First-principles data

Within r2SCAN, O substituting for N (site 2 of 4) in Ti4Hf3C3N4 (space group I4mm) (12.5% O) is found to have a density of states within about 0.4 eV of the Fermi level of 0.322 states/eV per atom.
Ti5Pt3 (space group Cmmm) was studied in mBEEF, where its density of states within about 0.4 eV of the Fermi level equals 1.145 states/eV per atom.
A neutral Si vacancy in a sheet of Ti2SiAsTe2 (24-atom cell) was studied in r2SCAN, where its density of states within about 0.4 eV of the Fermi level equals 0.475 states/eV per atom.
Within mBEEF, a neutral Ga vacancy in Mg4RhGa (space group I4/mcm) (24-atom cell) is found to have a density of states within about 0.4 eV of the Fermi level of 0.400 states/eV per atom.
Within LDA, ScAg3Al2 (space group P6_3/mmc) is found to have a density of states within about 0.4 eV of the Fermi level of 0.455 states/eV per atom.
Within MS-PBEl, a neutral Hf vacancy in HfNiAuAl (space group P-3m1) (32-atom cell) is found to have a density of states within about 0.4 eV of the Fermi level of 0.441 states/eV per atom.
Within vdW-DF3-opt2, Au4GeSb3 (space group Pm-3m) is found to have a density of states within about 0.4 eV of the Fermi level of 0.449 states/eV per atom.
Within PBEsol, the In_As defect in Cu3AsS4 (space group I-42m) (1 in 4) is found to have a density of states within about 0.4 eV of the Fermi level of 0.391 states/eV per atom.
Within HSE06, the neutral As_Pb defect (3-fold site) in Pb2AsI (space group R3m) (28-atom cell) is found to have a density of states within about 0.4 eV of the Fermi level of 0.157 states/eV per atom.
The neutral V_Ni defect (12-fold site) in ZrNi12 (space group I4/mmm) (26-atom cell) was studied in r2SCAN, where its density of states within about 0.4 eV of the Fermi level equals 1.186 states/eV per atom, its spin polarisation near the Fermi level equals -63.37 %, its net spin moment of the cell equals 11.86 μB and its largest spin moment on one atom equals 0.670 μB.
The Cr_Fe defect in V3Fe (space group Pm-3n) (1 in 8) was studied in PBEsol, where its density of states within about 0.4 eV of the Fermi level equals 0.888 states/eV per atom.
Within HISS, the Ni_Rh defect (site 1 of 2) in Rh3Co7 (space group P-6m2) (16.7% Ni) (remark: doubtful: the cells may be in different spin or electronic states, so their differences needn't come from the stated change) is found to have a density of states within about 0.4 eV of the Fermi level of 0.284 states/eV per atom, a spin polarisation near the Fermi level of -15.23 %, a net spin moment of the cell of 30.05 μB and a largest spin moment on one atom of 2.250 μB.